DFT results

DFT (r2SCAN) run on wurtzite-structure GaN containing 4.17 at.% magnesium and 2.08 at.% niobium relative to total cations, cell and ions relaxed to zero stress, single Ga45Mg2NbN48 SQS cell (remark: the same calculation in r2SCAN+rVV10 missed its lab check) finished: high-frequency relative permittivity ε_∞ perpendicular to c = 5.46, high-frequency dielectric constant parallel to the c axis = 5.64
DFT (LDA) run on Sc-doped, O-deficient tetragonal HfO2 (P42/nmc) with Sc on 6.25% of cation sites and compensating vacancies on 1.56% of O sites, in-plane cell vectors of the polar phase's (111) plane scaled by -1% biaxial strain, own orientation of lowest energy, one special quasi-random Hf30Sc2O63 cell (remark: not checked against measurements; the tetragonal cell is distorted, and is tetragonal only on average) finished: shortest cell edge in the pseudocubic setting = 5.019 Å, b_pc (a_pc ≤ b_pc ≤ c_pc) = 5.029 Å, long-axis lattice parameter of the pseudocubic cell = 5.079 Å